formula; symmetry; system; functional; result; experiment
zeta-Nb₂O₅; -; (1 1 1)-oriented surface; the study of adsorption in HSE06 (starting from r2SCAN's structures); E_ads of OH (HSE06) 1.95 eV; -
Re7MnB16; Pmma; (001) surface, no spin; DFT (r2SCAN); vacuum work function 4.4 eV; -
monoclinic Sn₂Nb₂O₇; No. 12; -; hybrid DFT (HSE06); "calculated direct band gap 2.74 eV; calculated band gap with SOC 2.52 eV"; Sn2Nb2O7 (pyrochlore, Fd-3m): band gap = 2.4 eV
B8 MgTe; -; -; DFT (r2SCAN); bulk modulus 50 GPa; -
orthorhombic Ac₂HfS₅; No. 62; -; DFT (r2SCAN); "density ρ 7.00 g/cm³; energy relative to the most stable decomposition products -29 meV per atom; cohesive energy E_c 5.81 eV/atom"; -
tetragonal Ti₂AgGa₄Al; No. 123; -; DFT (r2SCAN); net magnetic moment μ 0.0 μB/atom; -
Mg17Ta8N24; C2/m; -; DFT-PBEsol; bulk modulus 184 GPa; -
Rb2MgZn2Si2H10; C2/c; -; DFT (r2SCAN); net magnetic moment μ 0.0 μB/atom; -
monoclinic Li₅CoN₃; No. 12; neutral vacant N site; DFT (r2SCAN); change in total supercell magnetisation on introducing a vacancy 0.88 μB; -
monoclinic BaCa₄Pt₂In; No. 12; -; DFT (r2SCAN); E_f -0.7 eV/atom; -
tetragonal RuIrGa₃; No. 107; -; DFT (r2SCAN); "density ρ 11.96 g/cm³; energy relative to the most stable decomposition products 96 meV per atom; cohesive energy E_c 4.76 eV/atom; total density of states (TDOS) at E_F 0.22 per eV per atom"; -
monoclinic SbP₈; No. 12; -; r2SCAN+rVV10; V/N 21 Å³ per atom; -